Compound  Theory  Remark  Result
SiI2 adsorbed on Si-terminated tetragonal MoSi2(112)  rev-vdW-DF2  a pose with a barely broken bond is lower; some starts fell apart, so it may be short-lived  shortest bond from adsorbate Si to surface Si 2.33 angstrom; shortest interfacial Si–Mo bond, adsorbate Si to surface Mo 2.55 angstrom; r_max(I–Si), adsorbate-internal bonds 2.54 angstrom
SiH2SiH2/C54-TiSi2(131) (Si/Ti-terminated, axis convention a < b < c)  rev-vdW-DF2  some starts fell apart, so it may be short-lived  shortest bond from adsorbate Si to surface Si 2.35 angstrom; shortest interfacial Si–Ti bond, adsorbate Si to surface Ti 2.59 angstrom; shortest interfacial H–Ti bond, adsorbate H to surface Ti 1.94 angstrom; r_max(Si–H), adsorbate-internal bonds 1.61 angstrom; internal Si-Si bond length of the adsorbate 2.49 angstrom